| compound | system | theory | result |
|---|---|---|---|
| gas-phase silylation reaction MoCl4 + SiH4 → Mo(SiH3)Cl3 + HCl | - | ωB97X-D3(BJ) | r_Mo–Si (new bond in product 1) 2.46 Å; Mayer bond order of the first product's new molybdenum–silicon bond 1.04; first product's Hirshfeld charge on molybdenum 0.49 e; r_H–Cl (new bond in product 2) 1.28 Å; second-product Mayer bond order for the newly created H–Cl bond 0.99 |
| gaseous Mo(SiMe3)F5⁺ | doublet, rearranged, cation of: pentafluoro(trimethylsilyl)molybdenum | ωB97X-D3(BJ) | R_Mo–Si 3.628 Å; shortest molybdenum–fluorine distance 1.776 Å |